{"compound": "tetragonal Al₂Cu", "space_group": "I4/mcm", "system": "interstitial helium, preferred site, He with 2 neighboring Al, host Al displaced from regular lattice positions", "method": "r2SCAN", "closest He-Al contact [Å]": 2.05, "off-centre distance of helium from the closest ideal aluminum site (vacated) [Å]": 1.35}